- thorium orthogermanate (I4₁/amd): r2SCAN meta-GGA ρ_calc 7.07 g/cm^3, E_hull (compound itself excluded from the hull) -4 meV/atom, cohesion energy 6.51 eV per atom [expt.: density 7.08 g/cm³ (zircon (β), directly measured density)]